First-principles data

We ran HSE06 on Ga11NiBi12O48 (No. 65) and found that its magnetic moment is 0.01 μB per atom.